{"compound": "the Σ5 (310)[001] symmetric tilt grain boundary in fcc Cu", "system": "pulled along its normal at 0 K with the lateral lattice held, 40-site bicrystal 3.6 Å across at its narrowest with boundaries 12 Å apart, 520 eV cutoff, strain counted from the clean bicrystal's length", "method": "r2SCAN", "distance between the Cu–Cu neighbours stretched most by the load at the highest stress [Å]": 4.07, "radius of the largest void, to the nearest nucleus, at the highest stress [Å]": 2.2, "largest lateral slip between neighbouring atoms at the highest stress [Å]": 0.2}